DFT results

triclinic AsBa$_2$O$_{12}$Rb$_3$W$_2$ in P$\bar{1}$ by r2SCAN0 → magnetic moment 0.00 μB/atom
tetragonal As$_2$Bi$_8$Si$_{44}$W$_{23}$ in P4/mmm by r²SCAN → magnetic moment 0.00 μB/atom
monoclinic Fe$_3$MnO$_{16}$P$_4$ in Pc by r2SCAN+U → magnetic moment 0.00 μB/atom
B1 AlP by r²SCAN → magnetic moment 0.00 μB/atom